First-principles data

C10H13NO5 (space group P-1) by r2SCAN+rVV10 shifted to the HSE06 gap → refractive index for 589 nm light polarised at an angle of 8° to the b-axis 1.58, refractive index at 589 nm at 31° to the c axis 1.73, index of refraction at 589 nm along a principal axis tilted 25° from a 1.80
RbNa2Ag3Sb2 (space group R-3m) by r2SCAN+rVV10 → dE_g/dP -91.0 meV/GPa, calculated volume deformation potential of the band gap aV 2.50 eV, calculated direct-gap volume deformation potential aV 2.50 eV, bulk modulus 27.5 GPa
Pd3Bi2Sb (space group Cmcm) by r2SCAN → D(EF) with spin-orbit interaction 0.47 per eV per atom
Ca2Rh3Bi (space group R-3m) by r2SCAN → Re(ε) at 633 nm -10, absorptive part ε2 of the complex permittivity for 633 nm light 14
ZnGa5 (space group Cmmm) by r2SCAN → mean atomic volume 17.2 Å³ per atom
BaIn6Sn (space group P4/mmm) by r2SCAN → width of the energy range where the principal components of Re ε differ in sign 0.00 eV, mean imaginary part of the interband dielectric function from 800 to 2500 nm 31
CrAl3 (space group Pm-3m) by r2SCAN → ε2 at 0.5 eV excluding the intraband (Drude) term 25, ε2 at 0.75 eV excluding the intraband (Drude) term 34, ε2 at 1 eV excluding the intraband (Drude) term 33, ε2 at 1.25 eV excluding the intraband (Drude) term 29, ε2 at 1.5 eV excluding the intraband (Drude) term 25, ε2 at 2 eV excluding the intraband (Drude) term 27
Cs2RbNpCl6 (space group P2_1/c) by r2SCAN+rVV10 shifted to the HSE06 gap → index of refraction at 589 nm along a principal axis tilted 13° from a 1.61, refractive index at 589 nm at 47° to the c axis 1.62, n (E ∥ b, λ = 589 nm) 1.63
Ca5YPt6 (space group Cmmm) by r2SCAN → Re(ε) at 633 nm -17, absorptive part ε2 of the complex permittivity for 633 nm light 13
FeVSe2 (space group P-4m2) by r2SCAN+rVV10 → resistivity–mean free path product along the worst axis 560 ×10⁻¹⁶ Ω m², current spin polarization -100 %
Hf2Ti3Ir (space group P6_3/mmc) by r2SCAN → N_5d(EF) of Hf in states/(eV·Hf atom) 1.09, N_3d(EF) of Ti in states/(eV·Ti atom) 1.34, N_5d(EF) of Ir in states/(eV·Ir atom) 0.096
YNbCo2Sb2 (space group Pmn2_1) by r2SCAN → energy separation between the two highest valence bands 0.00 eV